First-principles data

LiNO2·H2O (P2_1/c)
functional: r2SCAN+rVV10
vibrational contribution to the free energy at 50 K: 153 meV atom⁻¹
vibrational contribution to the free energy at 100 K: 151 meV atom⁻¹
vibrational contribution to the free energy at 200 K: 143 meV atom⁻¹
vibrational contribution to the free energy at 298 K: 129 meV atom⁻¹
vibrational contribution to the free energy at 600 K: 60 meV atom⁻¹
vibrational contribution to the free energy at 1000 K: -76 meV atom⁻¹

scandium nickel silicide Sc$_3$Ni$_2$Si$_3$ (Cmcm)
functional: DFT (r2SCAN)
vibrational contribution to the free energy at 50 K: 44 meV atom⁻¹
vibrational contribution to the free energy at 100 K: 42 meV atom⁻¹
vibrational contribution to the free energy at 200 K: 30 meV atom⁻¹
vibrational contribution to the free energy at 298 K: 8 meV atom⁻¹
vibrational contribution to the free energy at 600 K: -99 meV atom⁻¹
vibrational contribution to the free energy at 1000 K: -299 meV atom⁻¹